formula  space group  theory  theoretical electronic band gap [eV]  measured
Y6Mg3O2N2Se6F2  P-1  HSE06  2.55  -
Ca₂AlO₃Cl  P4/nmm  r2SCAN+rVV10  4.44  -
BaMoO₄ (barium molybdate(VI))  Pnma  r2SCAN+U  4.84  BaMoO4 (scheelite, I41/a): optical gap = 4.5 eV (powder, ball-milled 5 h at 500 rpm, crystallite size 24 nm, UV-Vis absorption)
Na₃TlLa₄Se₈  R-3m  an optimally tuned hybrid with spin-orbit coupling  2.35  -